Computed values

1. CsVBr₃ [P6₃/mmc]: r2SCAN + SOC magnetocrystalline anisotropy K -0.092 MJ/m³, MCA energy -0.089 meV per magnetic atom